zinc blende aluminium arsenide, at 3 GPa; PBE+D3(BJ); m_e*: 0.31 m₀ [observed: AlAs (zincblende, F-43m) at ambient pressure: electron mass = 0.35 m_e (300 K)]
monoclinic Sc2Ti2O7 in C2/m, No. 12, +1.5% uniaxial strain along [100], other dimensions held; DFT (PBEsol); m_e*: 2.73 m₀
Rb2Li2TeSe3 in P3m1, at 0.5 GPa; WC; m_e*: 0.40 m₀
orthorhombic Mn3O4 (manganomanganic oxide) in Fdd2, No. 43; DFT (PBEsol); m_e*: 1.53 m₀
rhombohedral SrAl2TiO6 in R32, No. 155; DFT (PBEsol) (remark: doubtful); m_e*: 1.50 m₀
trigonal CdHgZn2S4 in P3m1, No. 156; GLLB-SC; m_e*: 0.16 m₀
tetragonal K2BaGeO4 in I-4, No. 82; LAK; m_e*: 0.43 m₀
CuPt-ordered GaAlAs2; DFT (PBE); m_e*: 0.05 m₀
rhombohedral Li9P2N in R-3m, No. 166; GLLB-SC; m_e*: 0.44 m₀
monoclinic AlInN2 in Cm, No. 8, +1.5% biaxial strain in the (001) plane; r2SCAN meta-GGA; m_e*: 0.18 m₀
ilmenite lithium metaniobate; revTPSS (remark: doubtful); m_e*: 3.10 m₀
tetragonal FeGa3 (iron trigallide) in P42/mnm, No. 136, +1% biaxial strain in the (001) plane; r2SCAN meta-GGA (remark: doubtful); m_e*: 1.01 m₀
In3GaP4 in P-43m; PW91; m_e*: 0.07 m₀
rhombohedral In2AlGaO6 in R3, No. 146, +2.25% shear strain between [1-100] and [0001]; DFT-LDA; m_e*: 0.23 m₀
tetragonal KNaMgF4 in I4mm, No. 107, -3.6% biaxial strain in the (001) plane, other dimensions held; mBJ; m_e*: 0.64 m₀
orthorhombic Pb2WO5 in Pnma, No. 62; DFT (PBEsol); m_e*: 0.77 m₀
rhombohedral ScBN2 in R3m, No. 160, on the lattice of InBN2; rSCAN; m_e*: 1.56 m₀
orthorhombic BiOBr (bismuth(III) oxybromide) in Pnma, No. 62; r²SCAN+D4; m_e*: 0.59 m₀
monoclinic In2GeSnO7 in Cm, No. 8; WC; m_e*: 0.20 m₀
rhombohedral TlInS2 (thallium indium sulfide) in R-3m, No. 166; r2SCAN meta-GGA; m_e*: 0.26 m₀
tetragonal In2Al5As7 in I-4m2, No. 119, +3% biaxial strain in the (110) plane; DFT (PBEsol); m_e*: 0.06 m₀
cubic Tl2SeBr6 in Fm-3m, No. 225; r2SCAN meta-GGA; m_e*: 0.36 m₀
tetragonal NaSbHf2O6 in I-42m, No. 121; DFT (PBEsol); m_e*: 0.48 m₀
cubic CsPbBr3 in Pm-3m, at 0.5 GPa; DFT (PBE); m_e*: 0.22 m₀
Sn3S4Se2 in P-3m1; PBE+D3(BJ); m_e*: 0.35 m₀
monoclinic Sc2AlGaO6 in Cm, No. 8, -2.4% biaxial strain in the (010) plane; rSCAN; m_e*: 0.59 m₀
monoclinic TiSi3O8 in C2/m, No. 12; r2SCAN meta-GGA (remark: doubtful); m_e*: 2.57 m₀
CdI2 (cadmium diiodide), sheet; rSCAN; m_e*: 0.47 m₀
monoclinic Pb6SeTe5 in P2/m, No. 10, +1.5% shear strain between [100] and [001]; DFT (PBEsol); m_e*: 0.12 m₀
trigonal Zn4S3Se in P3m1, No. 156, +2% uniaxial strain along [11-20]; GLLB-SC; m_e*: 0.18 m₀
BeBrCl in Ima2, -1% uniaxial strain along [001]; r²SCAN+D3(BJ); m_e*: 0.56 m₀
orthorhombic RbKAl2H8 in Cmmm, No. 65; DFT-LDA; m_e*: 0.53 m₀